DFT results

HSE06 on r2SCAN geometries predicts that an O atom (bonded to 1 In, 1 Ga and 2 Zn; 2.71 Å from the defect) at an O vacancy holding one H (charge +1; as H on metal; the missing O was bonded to 2 In and 2 Zn; nearest metals In at 2.0 Å, Zn at 2.2 Å, Zn at 2.2 Å, In at 2.6 Å and Zn at 3.2 Å) in a-InGaZnO₄ (remark: such values missed their lab check; a learned potential made the glass) has a NQCC C_Q for ¹⁷O of -2.78 MHz. r2SCAN meta-GGA gives an O atom (bonded to 3 In at 2.04 to 2.14 Å) in a-In₂O₃ (quenched sample no. 2, free of defects) (remark: such values missed their lab check; a learned potential made the glass) a NQCC C_Q for ¹⁷O of 5.60 MHz and an electric field gradient asymmetry parameter of 0.25. LAK on r2SCAN geometries predicts that an O atom (bonded to 1 In and 3 Zn; 2.64 Å from the defect) at an O vacancy holding two H (charge 0; as two H on metals; the missing O was bonded to 4 In; nearest metals In at 2.3 Å, In at 2.6 Å, In at 2.6 Å, In at 2.8 Å and Zn at 3.0 Å) in amorphous In-Zn oxide (In:Zn = 1:2) (remark: such values missed their lab check; a learned potential made the glass; the sign means little, as η is near 1) has a NQCC C_Q for ¹⁷O of -1.97 MHz. HSE06 on r2SCAN geometries predicts that an O atom (bonded to 2 In and 1 Zn; 3.99 Å from the defect) at an O vacancy (charge +2; the missing O was bonded to 1 In and 3 Zn; nearest metals In at 2.0 Å, Zn at 2.4 Å, Zn at 2.4 Å, Zn at 2.5 Å and Zn at 3.1 Å) in amorphous phase of In-Ga-Zn-O with 1:1:4 cation stoichiometry (remark: such values missed their lab check; a learned potential made the glass) has a NQCC C_Q for ¹⁷O of 4.81 MHz. r2SCAN with semicore states predicts that an O atom (bonded to 1 In and 2 Ga at 1.85 to 2.17 Å) in amorphous phase of In-Ga-Zn-O with 1:3:2 cation stoichiometry (quenched sample no. 1, free of defects) (remark: such values missed their lab check; a learned potential made the glass) has a NQCC C_Q for ¹⁷O of 5.06 MHz. r2SCAN meta-GGA gives an O atom (bonded to 1 In and 2 Ga; 2.84 Å from the defect) at an O vacancy holding one H (charge -1; as H on metal; the missing O was bonded to 1 In, 2 Ga and 1 Zn; nearest metals Ga at 1.8 Å, In at 2.0 Å, In at 2.2 Å, Zn at 2.5 Å and In at 3.2 Å) in amorphous phase of In-Ga-Zn-O with 1:2:1 cation stoichiometry (remark: such values missed their lab check; a learned potential made the glass; the structure isn't a minimum in HSE06; metals trap two of the electrons, and in HSE06 such forms are almost never as stable as charge +1) a NQCC C_Q for ¹⁷O of 4.94 MHz and an electric field gradient asymmetry parameter of 0.74. LAK on r2SCAN geometries predicts that an O atom (bonded to 2 In and 2 Zn; 2.78 Å from the defect) at an O vacancy holding one H (charge +1; as H on metal; the missing O was bonded to 3 In and 1 Zn; nearest metals In at 2.1 Å, In at 2.3 Å, Zn at 2.3 Å, In at 2.4 Å and Zn at 3.2 Å) in amorphous phase of In-Ga-Zn-O with 4:2:3 cation stoichiometry (remark: such values missed their lab check; a learned potential made the glass) has a NQCC C_Q for ¹⁷O of 2.43 MHz.